We ran optB88-vdW//rev-vdW-DF2 on the reaction Ru(cyclo[CH2CHCHCHCHCH])* → Ru* + cyclo[CH2CHCHCHCHCH]* on Ru(0001) precovered with 9.8 O per nm² (1.02 nm² cell) (remark: the same calculation in rev-vdW-DF2 missed its lab check on clean surfaces' barriers; the barrier may be too high, as the path starts above the reactants' lowest state; the layer rearranges into a higher form than its reference, and a lower one may exist; the clean surface's value is doubtful; DFT didn't follow the whole path; it binds differently on the clean surface) and found that its difference in gas-referenced transition-state energy between the covered and clean surfaces (covered − clean) is 2.28 eV.
When the reaction HCOOH* + F* → HCOO* + HF* on Mo(110) precovered with 10.7 F per nm² (1.12 nm² cell) is calculated with r²SCAN+rVV10//rev-vdW-DF2 (remark: the same calculation in rev-vdW-DF2 missed its lab check on clean surfaces' barriers; the layer has a lower arrangement that the search missed; the layer rearranges into a higher form than its reference, and a lower one may exist), the difference in gas-referenced transition-state energy between the covered and clean surfaces (covered − clean) is 0.56 eV.
When the reaction of adsorbed Rh(CH2CHCH2)3 with adsorbed O to give adsorbed Rh(CH2CHCH2)2 and adsorbed CH2CHCH2O on Rh(111) pre-covered with 10.2 O atoms per nm² (1.57 nm² cell) is calculated with rev-vdW-DF2 (remark: this method missed its lab check on clean surfaces' barriers; only an estimate, as no saddle converged; the clean surface's cell may differ in width; the clean surface's value is doubtful; it binds differently on the clean surface), the difference in gas-referenced transition-state energy between the covered and clean surfaces (covered − clean) is 1.80 eV.
We ran r²SCAN+rVV10//rev-vdW-DF2 on the reaction Ni(CO)4* → Ni(CO)3* + CO* on Al/Ni-terminated NiAl(110) precovered with 12.8 Al per nm² (0.94 nm² cell) (remark: the same calculation in rev-vdW-DF2 missed its lab check on clean surfaces' barriers; the saddle has no imaginary mode on a rigid slab; the surface itself rearranges; it binds differently on the clean surface) and found that its difference in gas-referenced transition-state energy between the covered and clean surfaces (covered − clean) is 0.43 eV.
When Si3H8* → SiH3SiHSiH3* + H* on Si-terminated tetragonal MoSi2(112) with 16.9 preadsorbed Si atoms/nm² (1.24 nm² cell) is calculated with rev-vdW-DF2 (remark: this method missed its lab check on clean surfaces' barriers; the layer has a lower arrangement that the search missed; the surface itself rearranges; counts from the reactant's rearranged layer; it binds differently on the clean surface), the difference in gas-referenced transition-state energy between the covered and clean surfaces (covered − clean) is -0.11 eV.
When the reaction H2* → 2 H* on Ir(111) precovered with 2.5 (MeCp) per nm² (1.61 nm² cell) is calculated with rev-vdW-DF2 (remark: this method missed its lab check on clean surfaces' barriers; the saddle is mainly another motion than the bond's breaking; the clean surface's cell may differ in width; the clean surface's value is doubtful), the difference in gas-referenced transition-state energy between the covered and clean surfaces (covered − clean) is 0.27 eV.
When *Al(C2H5)3 decomposition to *Al(C2H5)2 + *C2H5 over the Al-terminated (001) facet of θ-phase CuAl2 with acetylacetonate (acac) preadsorbed at 1.1 nm⁻² (1.83 nm² cell, acac: acetylacetonate) is calculated with rev-vdW-DF2 (remark: this method missed its lab check on clean surfaces' barriers; the clean surface's cell may differ in width), the difference in gas-referenced transition-state energy between the covered and clean surfaces (covered − clean) is -0.07 eV.
We ran r²SCAN+rVV10//rev-vdW-DF2 on bond scission in SiBr2* yielding SiBr* + Br* on TiSi2(111) (Strukturbericht C54, Si-terminated, 17.6 preadsorbed Si* per nm²) (1.36 nm² cell) (remark: the same calculation in rev-vdW-DF2 missed its lab check on clean surfaces' barriers; the layer has a lower arrangement that the search missed; the barrier may be far too high, as the path may not begin at the reactant's lowest pose; the surface itself rearranges; the layer rearranges into a lower form than its reference; the search may have missed a lower arrangement of the layer; the clean surface's value is doubtful) and found that its difference in gas-referenced transition-state energy between the covered and clean surfaces (covered − clean) is -0.99 eV.